First-principles data

* Zn2CdMgS4 [P-42m, No. 111], ε_biax = -2% in the (001) plane: MS2 computed band gap Eg 2.43 eV
* ordered Si0.5Sn0.5 [R3m, No. 160]: PBEsol computed band gap Eg 0.34 eV
* TiSSe [R-3m, No. 166]: HSE06+D3(BJ) computed band gap Eg 0.00 eV
* ScAgSO5 [C2/c, No. 15]: AM05 computed band gap Eg 2.72 eV
* Sn3ZrTe8 [P2/m, No. 10]: HSE06 computed band gap Eg 0.00 eV
* In3MgBa2 [Cm, No. 8], under 2 GPa: HSE12s+SOC computed band gap Eg 0.00 eV
* ZnCdO2 [P4/mmm]: HSE06 computed band gap Eg 0.91 eV
* AlSrF6 [Fm-3m, No. 225], ε_biax = +2.4% in the (001) plane: HSE06 computed band gap Eg 0.00 eV
* RbHgScF6 [P312]: HISS+SOC computed band gap Eg 6.25 eV
* In6Zn3Hf2La [C2/m, No. 12]: r2SCAN+SOC computed band gap Eg 0.00 eV
* Zn4Cd3S7 [R3m, No. 160]: DD-r2SCANH computed band gap Eg 2.80 eV
* KScTe2 [P-3m1, No. 164], using the ScAgTe2 cell parameters: HSE06 computed band gap Eg 1.29 eV